DFT results

1. titanium cluster (n = 4) on a monolayer WS2 support, lowest-energy structure found, unreacted with the surface: HSE06+D3(BJ)//r²SCAN+rVV10 (remark: the same calculation in r2SCAN+rVV10 missed its lab check; rests on an intact structure that is metastable against reacting with the surface) energy to split into adsorbed clusters of 2 and 2 atoms 2.31 eV
2. AlN(10-10)-supported Ti_4 cluster (bare support), lowest-energy structure found, unreacted with the surface: HSE06+D3(BJ)//r²SCAN+rVV10 (remark: the same calculation in r2SCAN+rVV10 missed its lab check; a much lower form may have been missed; the program warned about an electronic state; the flat form isn't level) energy to split into adsorbed clusters of 2 and 2 atoms 1.70 eV
3. a 4-atom W cluster on bare β-Si3N4(0001), lowest form found, unreacted with the surface: GGA-PBEsol (remark: the same calculation in r2SCAN+rVV10 missed its lab check; rests on an intact structure that is metastable against reacting with the surface; the surface is metastable, as it has a lower form) energy to split into adsorbed clusters of 2 and 2 atoms -0.92 eV
4. Ru_4 on ML 1T-HfS2, lowest-energy structure found, unreacted with the surface: GGA-PBEsol (remark: the same calculation in r2SCAN+rVV10 missed its lab check; a much lower form may have been missed; rests on an intact structure that is metastable against reacting with the surface; the flat form isn't level) energy to split into adsorbed clusters of 2 and 2 atoms 1.62 eV
5. a 4-atom Mo cluster on monolayer MoTe2, lowest form found, unreacted with the surface: HSE06+D3(BJ)//r²SCAN+rVV10 (remark: the same calculation in r2SCAN+rVV10 missed its lab check; rests on an intact structure that is metastable against reacting with the surface; the program warned about an electronic state) energy to split into adsorbed clusters of 2 and 2 atoms 2.63 eV
6. ruthenium cluster (n = 4) on a monolayer WSe2 support, lowest-energy structure found, unreacted with the surface: rev-vdW-DF2 (remark: the same calculation in r2SCAN+rVV10 missed its lab check; rests on an intact structure that is metastable against reacting with the surface) energy to split into adsorbed clusters of 2 and 2 atoms 4.20 eV
7. Cu_4 on Mo(110)-(2×1)-O (0.5 ML, threefold hollow sites), lowest-energy structure found, unreacted with the surface: RPBE (remark: the same calculation in r2SCAN+rVV10 missed its lab check; a larger cell may hold a lower, longer shape; rests on an intact structure that is metastable against reacting with the surface) energy to split into adsorbed clusters of 2 and 2 atoms 0.05 eV